Computed values

In2TeS2 in I41md (at 300 K) was studied in r2SCAN+rVV10, where its κL along a in a single 100 nm grain equals 1.1 W m⁻¹ K⁻¹, its lattice thermal conductivity along the b axis within a single 100 nm grain equals 1.1 W m⁻¹ K⁻¹ and its intragranular κ_lat along the c axis (grain size 100 nm) equals 1.0 W m⁻¹ K⁻¹.
Within HSE06+SOC, electrons in Bi2Se3 in P21/m is found to have a 900 K Seebeck coefficient when doped to 1e+18 carriers per cubic centimeter of -252 μV/K, a 900 K Seebeck coefficient when doped to 1e+19 carriers per cubic centimeter of -338 μV/K, a 900 K Seebeck coefficient when doped to 1e+20 carriers per cubic centimeter of -188 μV/K and a 900 K Seebeck coefficient when doped to 1e+21 carriers per cubic centimeter of -51 μV/K.
Within r2SCAN+rVV10 and r2SCAN, triclinic C16H10CdCl2N10S2 in P-1, #2 is found to have a centre of the most intense infrared absorption band of 2115 cm^-1, an integrated IR intensity (strongest peak) of 2238 km/mol, an IR intensity summed over all modes of 7642 km/mol and a highest longitudinal-optic (LO) polar mode frequency of 3275 cm^-1.
Within r²SCAN, orthorhombic NH4BePO4 in Pna2_1, #33 is found to have a minimum nitrogen–hydrogen bond distance d_min of 1.02 angstrom, a minimum phosphorus–oxygen bond distance d_min of 1.52 angstrom and a minimum beryllium–oxygen bond distance d_min of 1.61 angstrom.
Within r²SCAN, Tl2MoO4 in C2 is found to have a F_vib including zero-point energy at 50 K of 48 meV per atom, a F_vib including zero-point energy at 100 K of 41 meV per atom, a F_vib including zero-point energy at 200 K of 16 meV per atom, a F_vib including zero-point energy at 298 K of -18 meV per atom, a F_vib including zero-point energy at 600 K of -161 meV per atom and a F_vib including zero-point energy at 1000 K of -407 meV per atom.
Hole-type charge carriers in tetragonal K2PdBr4 in P4/mmm, #123 was studied in r2SCAN+SOC (remark: The undoped crystal's own electrons and holes change the coefficient by 10 μV/K or more up to 10¹⁸ per cm³ at 900 K, and the second set's often at heavier doping and lower temperature too. Those values hang on the gap, and on giving electrons and holes the same relaxation time. r2SCAN usually makes a gap too narrow. HSE06 gives these bands a gap of 2.42 eV), where its 600 K Seebeck coefficient when doped to 1e+18 carriers per cubic centimeter equals 782 μV/K, its 600 K Seebeck coefficient when doped to 1e+19 carriers per cubic centimeter equals 583 μV/K, its 600 K Seebeck coefficient when doped to 1e+20 carriers per cubic centimeter equals 385 μV/K and its 600 K Seebeck coefficient when doped to 1e+21 carriers per cubic centimeter equals 192 μV/K.
Electrons in Rb2SiF6 in Fm-3m was studied in HSE06+SOC, where its 600 K Seebeck coefficient when doped to 1e+18 carriers per cubic centimeter equals -502 μV/K, its 600 K Seebeck coefficient when doped to 1e+19 carriers per cubic centimeter equals -307 μV/K and its 600 K Seebeck coefficient when doped to 1e+20 carriers per cubic centimeter equals -130 μV/K.
Experimentally, SeO2 (P42/mbc) has a refractive index of 1.76 (at 589 nm, in the basal plane). monoclinic SeO2 in Cc, #9 was studied in r²SCAN, where its n for E ∥ (θ = 41° from z, φ = 180° from x) equals 1.747, its refractive index nb (E ∥ b) equals 1.914 and its n for E ∥ (θ = 49° from z, φ = 0° from x) equals 1.951.